First-principles data

vdW-DF3-opt1 run on L21 Ni2CuSb, neutral vacant Ni site (Va_Ni), 32 atoms/cell finished: density of states within about 0.4 eV of the Fermi level = 0.534 states/eV per atom
MACE-MPA-0 (machine-learned potential) run on YSc2N3(100) slab (space group P4/nmm, #129), thickness t = 4.9 Å finished: surface energy = 2.38 J/m²